Computed values

1. TiSi2 in Fddd, V on Ti's site, with a the shortest axis and c the longest: LAK + defect scattering theory (remark: not checked against measurements) Δρ_0,avg/c in the dilute limit 2.74 μΩ cm per at.%